- gaseous ZnH(NMe2): PBE0-D3(BJ) coordination bond length Zn-H, central atom to ligand 1.502 angstrom, coordination bond length Zn-N, central atom to ligand 1.802 angstrom, IAO partial charge of the central Zn atom 1.17 e, central-atom Zn charge from Bader charge analysis 0.87 e
- gaseous [ZnH(OEt)]2: PBE0-D3(BJ) coordination bond length Zn-H, central atom to ligand 1.517 angstrom, coordination bond length Zn-O, central atom to ligand 1.936 angstrom, IAO partial charge of the central Zn atom 1.25 e, central-atom Zn charge from Bader charge analysis 1.01 e, distance between the two central atoms 2.953 angstrom
- gaseous ZnH(NEt2), name: (diethylamido)hydridozinc: ωB97X-D3(BJ) central atom–ligand distance d(Zn–H) 1.526 angstrom, d(Zn–N) 1.824 angstrom, angle subtended at Zn by H and N 180 deg
- gaseous ZnH(OtBu)⁻, doublet, anion of: (tert-butoxo)hydridozinc: ωB97X-D3(BJ) (remark: the ion is at best metastable) central atom–ligand distance d(Zn–H) 1.640 angstrom, d(Zn–O) 1.918 angstrom, angle subtended at Zn by H and O 123 deg
- activated complex through which SiH(CH$_3$)$_3$ and Zn(C$_2$H$_5$)$_2$ exchange ligands in the gas phase to form Si(CH$_2$CH$_3$)(CH$_3$)$_3$ and ZnH(C$_2$H$_5$), along the singlet reaction coordinate: ωB97X-D3(BJ) d(Zn–H) of the forming bond 1.64 angstrom, Mayer bond order (MBO) of the Zn–H bond being formed 0.59
- gaseous ZnH(NEt2)⁻, doublet, anion of: (diethylamido)hydridozinc: ωB97X-D3(BJ) (remark: the ion is at best metastable) central atom–ligand distance d(Zn–H) 1.634 angstrom, d(Zn–N) 1.948 angstrom, angle subtended at Zn by H and N 119 deg
- gaseous ZnH(SiMe3): PBE0-D3(BJ) coordination bond length Zn-H, central atom to ligand 1.550 angstrom, coordination bond length Zn-Si, central atom to ligand 2.376 angstrom, IAO partial charge of the central Zn atom 0.95 e, central-atom Zn charge from Bader charge analysis 0.44 e
- gaseous ZnH(CF3)⁺, doublet, cation of: hydrido(trifluoromethyl)zinc: ωB97X-D3(BJ) d(Zn–H) 1.526 angstrom, d(Zn–C) 2.357 angstrom, angle subtended at Zn by C and H 179 deg
- gaseous ZnHF, name: fluorohydridozinc: ωB97X-D3(BJ) d(Zn–H) 1.507 angstrom, d(Zn–F) 1.755 angstrom, angle subtended at Zn by F and H 180 deg
- gaseous ZnHF⁻, doublet, anion of: fluorohydridozinc: ωB97X-D3(BJ) d(Zn–H) 1.640 angstrom, d(Zn–F) 1.888 angstrom, angle subtended at Zn by F and H 121 deg
- gaseous ZnH(NiPr2)⁺, doublet, cation of: (diisopropylamido)hydridozinc: ωB97X-D3(BJ) central atom–ligand distance d(Zn–H) 1.510 angstrom, d(Zn–N) 1.936 angstrom, angle subtended at Zn by H and N 180 deg
- activated complex through which SiH$_2$Cl$_2$ and Zn(C$_2$H$_5$)$_2$ exchange ligands in the gas phase to form SiHCl$_2$CH$_2$CH$_3$ and ZnH(C$_2$H$_5$), along the singlet reaction coordinate: ωB97X-D3(BJ) d(Zn–H) of the forming bond 1.69 angstrom, Mayer bond order (MBO) of the Zn–H bond being formed 0.43
- gaseous ZnH(iBu): PBE0-D3(BJ) coordination bond length Zn-H, central atom to ligand 1.530 angstrom, coordination bond length Zn-C, central atom to ligand 1.944 angstrom, IAO partial charge of the central Zn atom 1.08 e, central-atom Zn charge from Bader charge analysis 0.76 e
- gaseous [ZnH(OMe)]2: PBE0-D3(BJ) coordination bond length Zn-H, central atom to ligand 1.517 angstrom, coordination bond length Zn-O, central atom to ligand 1.937 angstrom, IAO partial charge of the central Zn atom 1.25 e, central-atom Zn charge from Bader charge analysis 1.01 e, distance between the two central atoms 2.958 angstrom